Computed values

LDA run on tetragonal ScGa₂InN₄ (P4̄2m) finished: E_form = -0.9 eV/atom